Computed values

[r2SCAN+rVV10] NaLi2Cu2S3 (R-3m): magnetization M = 0.00 μB/atom
[r2SCAN+rVV10] MoO3 (R3c): dn_avg/dP = 26.70 10⁻³ per GPa, max. stress optical coefficient (SOC) = 172.86 per TPa, maximum acousto-optic figure of merit M_2 for longitudinal waves = 128.3 10⁻¹⁵ s³/kg, max. Brillouin FOM (n⁷p²/ρv) = 2660 10⁻⁹ m² s/kg